Formula; Case; Functional; Remark; E(TS) − E(adsorbed reactants) [eV]; Relative energy of the TS (separated reactants = 0) [eV]; Reverse activation barrier Ea,r with respect to the adsorbed products [eV]
α-cristobalite SiO2(101) with 4.9 single silanols per nm²; reaction OH* + phenol → OPh* + H2O (surface group's replacement), 1.63 nm² cell; rev-vdW-DF2//r2SCAN+rVV10; not checked against measurements; 1.44; 0.56; 0.94